Simulation summary

Compound  Case  Method  Remark  Result
borophosphosilicate glass with three B and two P to 14 Si (modelled as Si28B6P4O75)  reaction P-O + H2O → P-OH + H-O of one molecule with one P-O bond, at one 1.56 Å bond picked as typical, with the attacked P bonded to 4 O, and the leaving O to 1 P and 1 Si at an angle of 151° to the bond  PBE0-D3(BJ) on r²SCAN+rVV10 geometries  the same calculation in r2SCAN+rVV10 missed its lab check on reaction energies; the glass is a bond-switching model  product-state energy with the free molecule plus empty glass as the zero of energy (negative = more stable) -0.48 eV
polar orthorhombic (Pca21) Hf0.5Zr0.5O2 with S on 6.25% of the anion sites  stress-free, one quasi-random Hf16Zr16O60S4 cell  r²SCAN+rVV10  -  unit-cell volume per cation site 34.57 Å^3; avg. polar displacement of anions vs. ideal fluorite lattice sites 0.359 angstrom